Computed values

With r²SCAN, we obtain for H_i in a-In-Sn-O (In:Sn = 9:1) (remark: a learned potential made the glass; not checked against measurements; leaves out levels buried in the valence band; some of its traps are shallow in r2SCAN, and may ionise in a larger cell) a std. dev. over sites of the occupied Kohn-Sham defect eigenvalue, charge -1, hydroxyl adjacent to two trapped electrons of 0.32 eV. With HSE06 (relaxed in HSE06), we obtain for an O vacancy holding one H in amorphous In-Zn oxide (In:Zn = 1:5) (remark: a learned potential made the glass; not checked against measurements; leaves out levels buried in the valence band; some of its traps are shallow in r2SCAN, and may ionise in a larger cell) a scatter (standard deviation) over sites of the occupied Kohn-Sham defect level, q = -1 of 0.33 eV. Calculations on H_i in a-Sn-Zn-O (Sn:Zn = 1:2) with r²SCAN (remark: a learned potential made the glass; not checked against measurements; leaves out levels buried in the valence band; some of its traps are shallow in r2SCAN, and may ionise in a larger cell) yield a std. dev. over sites of the occupied Kohn-Sham defect eigenvalue, charge -1, hydroxyl adjacent to two trapped electrons of 0.27 eV. With r²SCAN, we obtain for an O vacancy holding one H in amorphous In-W oxide (In:W = 5:1) (remark: a learned potential made the glass; not checked against measurements; leaves out levels buried in the valence band; some of its traps are shallow in r2SCAN, and may ionise in a larger cell) a scatter (standard deviation) over sites of the occupied Kohn-Sham defect level, q = -1 of 0.34 eV.